## methylated amorphous SiO2 (a model of SiOCH), with 2.8 Si-CH3 and 1.4 OH per nm², iodoethane adsorbed, 1.45 nm² cell
transition-state theory on HSE06-D3(BJ)//r²SCAN+rVV10 results
remark: not checked against measurements; one patch of a glass that a learned potential made; the slab may have a lower form
Arrhenius E$_{des}$ for intact molecular desorption at 250 °C: 0.58 eV
log10[k$_{des}$,mol (s⁻¹)] at 150 °C: 9.6
log10[k$_{des}$,mol (s⁻¹)] at 250 °C: 10.9
log10[k$_{des}$,mol (s⁻¹)] at 350 °C: 11.8
log10[k$_{des}$,mol (s⁻¹)] at 450 °C: 12.4